Formula & Space group & System & Functional & Remark & Surface energy per unit area [J/m²] \\
\hline
Sc$_2$MnGe$_2$ & P4/mbm & (100) face, t$_{film}$ = 6.5 Å & GGA-PBEsol & not the ground state & 1.86 \\